ωB97M-V//r²SCAN+rVV10 gives Mo(CO)6 adsorbed on Si(100)-(2×1), with one OH and one H on each dimer, and every OH on the same side of the row (1.18 nm² cell) (remark: not checked against measurements) a molecular ΔE_ads (negative for binding) of -0.58 eV.